Computed values

GaBSbP (No. 24) was studied in PET-OMat-S (machine-learned potential), where its incompressibility equals 85 GPa.
Hg4SeS3 (No. 215) was studied in AM05, where its incompressibility equals 55 GPa.
Mg2CdO3 (P21/m) was studied in PBEsol, where its incompressibility equals 150 GPa.
Within PET-OMat-S (machine-learned potential), Co2Pd3PtNi2 (Amm2) is found to have an incompressibility of 160 GPa.
Lu4MgHgS8 (No. 216) was studied in SevenNet-l3i5 (machine-learned potential), where its incompressibility equals 65 GPa.
Pb6S5Se (No. 164) was studied in MACE-MPA-0 (machine-learned potential), where its incompressibility equals 49 GPa.
Al6Ga2PAs7 (No. 8) was studied in MACE-MPA-0 (machine-learned potential), where its incompressibility equals 81 GPa.
InGaN2 (No. 31) was studied in GFN1-xTB (tight binding), where its incompressibility equals 87 GPa.
InGaAl4As6 (No. 21) was studied in PBEsol, where its incompressibility equals 69 GPa.
MgCd2PAs (No. 156) was studied in PBEsol, where its incompressibility equals 63 GPa.
PdNiGe2 (No. 11) was studied in PET-OMat-S (machine-learned potential), where its incompressibility equals 124 GPa.
RuNiSi2 (No. 4) was studied in PBEsol, where its incompressibility equals 232 GPa.
YSc2N3 (No. 71) was studied in PBE, where its incompressibility equals 181 GPa.
Li5Bi (No. 155) was studied in SevenNet-l3i5 (machine-learned potential), where its incompressibility equals 23 GPa.
In5P4As (No. 160) was studied in PET-OMat-S (machine-learned potential), where its incompressibility equals 56 GPa.
Within PBEsol, Zn4TeSSe2 (No. 8) is found to have an incompressibility of 63 GPa.
Ga4TeSe3 (No. 156) was studied in PBE+D3(BJ), where its incompressibility equals 30 GPa.
Within EAM (force field), Pt2Ni2Pd (No. 8) is found to have an incompressibility of 224 GPa.
Within EAM (force field), TaMo3 (Fm-3m) is found to have an incompressibility of 257 GPa.
Within PBEsol, SnGe2O6 (No. 5) is found to have an incompressibility of 28 GPa.
YScInN3 (Pmmm) was studied in PBEsol, where its incompressibility equals 183 GPa.
Zn2PBr (No. 160) was studied in PET-OMAD-S+D3(BJ) (machine-learned potential), where its incompressibility equals 44 GPa.
Zr12MnNiTe4 (No. 189) was studied in r2SCAN, where its incompressibility equals 120 GPa.
Zn4SSeTe2 (No. 25) was studied in PBE, where its incompressibility equals 51 GPa.